non-crystalline In-Zn oxide of metal composition In:Zn = 1:1, Zn atom (bonded to 4 O at 1.91 to 2.03 Å), no defects, quench #2; r2SCAN with semicore states (remark: such values missed their lab check; a learned potential made the glass); ⁶⁷Zn quadrupolar coupling constant C_Q -14.1 MHz
hydroxylated α-cristobalite SiO2(101) (4.9 OH/nm², single silanols), etch step (*O)2GeF2 + HCl(g) → (*O)GeClF2 + *OH (HCl breaking the Ge-O back bond; once the site has reacted with 1 HF; Ge in place of the reacting Si atom), supercell cross-section 1.63 nm²; HSE06-D3(BJ)//r2SCAN+rVV10 (remark: not checked against measurements); E_ads = E(surface + reactant) − E(surface) − E(reactant) -0.41 eV; product energy relative to the separated reactants -0.46 eV
gas-phase reaction [In(NEt2)]2 → 2 In(NEt2); ωB97M-V//PBE0-D3(BJ) (remark: not checked against measurements); dissociation enthalpy at 298 K 107.8 kJ/mol; Gibbs free energy of reaction at 298 K and 1 bar 56 kJ/mol; Gibbs free energy of reaction at 500 K and 1 bar 18 kJ/mol; Gibbs free energy of reaction at 700 K and 1 bar -19 kJ/mol
the aqueous equilibrium [Cu(C3H4N2)(OH)] + C3H3N2⁻ ⇌ [Cu(C3H3N2)2]⁻ + H2O, ligand, in any protonation state: pyrazole; r2SCAN-D4/SMD//B3LYP-D4 with 12 explicit outer waters (remark: the same calculation in ωB97M-V/SMD missed its lab check; the method's mean absolute error on like measurements is 1.9 log units); base-10 logarithm of the binding constant K at 25 °C 5.4
Si28B6P4O75 model of BPSG with three B and two P for every 14 Si, reaction P=O + HF → P(F)-OH of one molecule with one P=O bond, at one 1.45 Å bond picked as typical, with the attacked P bonded to O at 1.45, O at 1.57, O at 1.57 and O at 1.58 Å, and the double bond's O to P at 1.45 Å, the 2nd of 2 such; r2SCAN on r2SCAN+rVV10 geometries (remark: barely checked against measurements; the glass is a bond-switching model; probably about 0.2 eV too low, to judge by coupled cluster on molecules); ETS (vs. free gas + empty glass) 0.45 eV; barrier height from the molecule's lowest-energy configuration adjacent to the bond 1.21 eV
β-Ga2O3 (C2/m), Mg on Ga's site next to interstitial H, charge +1, spin 1/2, on the Ga site with 6 O at a mean 2.00 Å, about C1 symmetry, nucleus: O with 2 Ga at 1.82 Å and 1 Mg at 1.97 Å, 2.83 Å from the atom with the most spin; DD-PBE0 on HSE06 geometries; isotropic part of the ¹⁷O hyperfine tensor -6.21 MHz; anisotropic ¹⁷O hyperfine coupling constant b (A∥ = a + 2b) -5.27 MHz; ¹⁷O quadrupole coupling constant 5.62 MHz; spin density integrated over the atom's Voronoi cell 0.028 electrons
bare W(110), surface W atom (bonded to 2 H and 10 W; level with the adsorbate-free surface's top heavy atom) beside the adsorbed product of the step H2 → H* + H* (H2 dissociates at a bond to H), coverage 0.88 per nm²; RPBE ΔSCF on r2SCAN+rVV10 geometries (remark: its lab check passed, but had no case like this; the product may have lower forms); Fermi-referenced W 4f7/2 XPS binding energy calibrated to a single measured peak 31.26 eV; W 4f7/2 binding energy shift relative to the substrate peak -0.13 eV
amorphous TiO2 with 4.1 OH per nm², reaction Ru(tmm)(CO)3 → Ru(tmm)(CO)2* + CO (Ru(tmm)(CO)3 = tricarbonyl(trimethylenemethane)ruthenium) at a full inhibitor layer of ethanol (bound by EtOH + OH* → C2H5O* + H2O; 4.1 per nm²), 1.46 nm² cell; HSE06-D3(BJ)//r2SCAN+rVV10 (remark: not checked against measurements; one patch of a glass that a learned potential made); ETS − E(separated reactants) 1.31 eV; energy barrier with respect to the adsorbed state 2.08 eV; inhibitor-induced shift in transition-state energy (inhibited minus uninhibited surface, each at its best site) 0.51 eV; reaction energy to the adsorbed products, relative to the separated reactants 0.58 eV; ΔE_rxn (separated reactants → separated products) 0.78 eV
Σ39 (752)[-111] symmetric tilt grain boundary in fcc Al; PBEsol + Landauer transport (remark: the same calculation in r2SCAN missed its lab check); Sharvin-corrected specific resistance 0.329 fΩ m²; mean electron reflectivity 32.6 %; Landauer conductance per unit area 0.9914 ×10¹⁵ S/m²
low-density non-crystalline InGaZnO4 (mass density 5.24 g/cm³), Zn atom (bonded to 4 O at 1.92 to 2.12 Å), no defects, quench #8; HSE06 on r2SCAN geometries (remark: such values missed their lab check; a learned potential made the glass); ⁶⁷Zn quadrupolar coupling constant C_Q 37.0 MHz
alpha-aluminum oxide (R-3c), Au atom occupying an Al lattice site, +2 charge state, 1 × 10²⁰ defects per cm³, excluding phonon scattering by free carriers; r2SCAN + T-matrix and Boltzmann transport (remark: this method missed its lab check on dopants that give free carriers; the defect's scattering is probably a little low; may not be converged in the phonon mesh); κL (⊥ c, 300 K) 24.6 W m-1 K-1; lattice thermal conductivity along the c axis at 300 K 25.5 W m-1 K-1
isolated Ti adatom on clean β-Mo2N(001), unreacted on the surface; r2SCAN+rVV10 (remark: this method missed its lab check; the slab's magnetism may be an artefact); energy gain on adsorption of an isolated atom, E(slab) + E(free atom) − E(adatom/slab) 4.08 eV
P42/nmc-phase ZrO2 whose cation sites are 6.25% Dy and whose O sites are 1.56% vacant, the vacancies compensating the dopant, unstressed, disorder represented by a single Zr30Dy2O63 quasirandom cell; DFT-LDA (remark: the same calculation in r2SCAN+rVV10 missed its lab check); energy relative to the polar orthorhombic Pca2_1 phase -22.9 meV per formula unit
amorphous indium gallium zinc oxide with an atomic ratio of In:Ga:Zn = 1:1:2, O atom (bonded to 1 Ga and 2 Zn; to 1 In, 1 Ga and 2 Zn without the defect; 2.75 Å from the defect) at an O vacancy holding one H (charge +1; as H on metal; the missing O was bonded to 3 In and 1 Zn; nearest metals Zn at 1.9 Å, In at 2.2 Å, In at 2.3 Å, In at 2.7 Å and Zn at 3.6 Å); LAK on r2SCAN geometries (remark: such values missed their lab check; a learned potential made the glass; includes a lasting rearrangement of the glass); ¹⁷O quadrupolar coupling constant C_Q 2.42 MHz
amorphous indium gallium zinc oxide with an atomic ratio of In:Ga:Zn = 3:2:1, O atom (bonded to 1 In, 1 Ga and 1 Zn; 2.70 Å from the defect) at an O vacancy holding one H (charge -1; as H on metal; the missing O was bonded to 2 In and 2 Ga; nearest metals Ga at 2.0 Å, In at 2.1 Å, In at 2.2 Å, Ga at 2.2 Å and In at 3.5 Å); LAK on r2SCAN geometries (remark: such values missed their lab check; a learned potential made the glass; metals trap two of the electrons, and in HSE06 such forms are almost never as stable as charge +1); ¹⁷O quadrupolar coupling constant C_Q 3.70 MHz
hydroxylated m-ZrO2(-111) with 4.5 bridging OH/nm², reaction [C4H9S]* + Hf(NMe2)4 → NMe2* + [C4H9S]Hf(NMe2)3 (Hf(NMe2)4 = tetrakis(dimethylamido)hafnium) at a full inhibitor layer of butanethiol (bound by BuSH + OH* → C4H9S* + H2O; 3.0 per nm²), less one molecule per cell,, simulation cell cross-section 1.33 nm²; HSE06-D3(BJ)//r2SCAN+rVV10 (remark: not checked against measurements); ΔE_rxn (separated reactants → separated products) 0.84 eV
BHF adsorbed on Mo(321); rev-vdW-DF2 (remark: this method missed its lab check); reaction energy to form it from the gases BH3, HF and H2 -3.18 eV
amorphous In-Ga-Zn oxide (In:Ga:Zn = 1:2:1), O atom (bonded to 1 In, 1 Ga and 1 Zn; 1.69 Å from the defect) at interstitial H (charge -1; as a hydroxyl; nearest metals Zn at 2.3 Å, Zn at 2.4 Å, Ga at 2.5 Å, In at 2.7 Å and In at 3.0 Å); r2SCAN meta-GGA (remark: such values missed their lab check; a learned potential made the glass; metals trap two of the electrons, and in HSE06 such forms are almost never as stable as charge +1); ¹⁷O quadrupolar coupling constant C_Q 5.51 MHz; asymmetry ηQ of the quadrupole coupling tensor 0.44
interstitial Cu in organosilicate glass (SiCOH), CH3/Si = 1/3, averaged over the lowest-energy site in each cell; r2SCAN+rVV10 on r2SCAN geometries (remark: not checked against measurements; the glass is a bond-switching model); charge-state transition level (+1/−1) referenced to the VBM 4.22 eV
wurtzite beryllium oxide, H atom occupying an O lattice site, charge state +1, free-carrier scattering neglected, defect concentration 1 × 10²⁰ cm⁻³, directionally averaged; HSE06 (partly with r2SCAN force constants) + T-matrix and Boltzmann transport (remark: the same calculation in r2SCAN missed its lab check on dopants that give free carriers; the defect's scattering is probably a little low); LTC at 300 K with the defect modelled solely by changes in interatomic force constants 210 W m-1 K-1
Cl-covered Si(100) at 5.1 Cl atoms/nm², starting from the clean p(2×2) buckled-dimer surface, 1.18 nm^2 surface supercell; r2SCAN+rVV10; Q_Bader (mean, before modification) of surface Si that ends up bonded to 1 added Cl -0.01 e; mean Bader charge of surface Si bonded to 1 added Cl, after modification 0.73 e; average initial length of the Si–Si back bonds left unbroken by the modification, for surface Si atoms that bond to 1 added Cl 2.352 Å; average length of the unbroken Si–Si back bonds after surface modification, for surface Si atoms with 1 added Cl attached 2.376 Å
Ca and Zr co-doped wurtzite Al0.75Sc0.25N (4.17% and 4.17% of cation sites, respectively), unstressed, disorder represented by a single Al32Sc12Zr2Ca2N48 quasirandom cell; DFT-LDA (remark: the same calculation in HSE06 missed its lab check); calculated energy gap (counting any defect levels) 2.86 eV
freestanding ZrO2 membrane with (-111) faces and 6 cation layers, derived from the monoclinic P21/c polymorph, unpassivated, 44 Å² cell containing 2 Al_Zr and 1 oxygen vacancy, dopants in the second cation layer from the surface; LDA on r2SCAN+rVV10 geometries (remark: not checked against measurements); solution energy E_sol with respect to α-alumina and monoclinic ZrO2 1.059 eV per Al; change in the vacuum level difference across the slab relative to the undoped slab (surface closer to the dopants minus surface farther away) -0.20 eV
w-aluminum nitride, Ti atom occupying an Al lattice site, ground-state structure at each charge state q; HSE06 hybrid DFT (remark: not checked against measurements); relaxation volume ΔV_rel of the 0 charge state 4.8 Å3; strain derivative of the formation energy in charge state 0 under tensile biaxial strain in the (001) plane -143 meV/%; strain derivative of the defect formation energy for uniaxial stress along [100] (tensile strain positive), charge state 0, minimum over defect orientations -56 meV/%; strain sensitivity of the defect formation energy under [100] uniaxial tensile stress, signed maximum over orientations (q = 0) -39 meV/%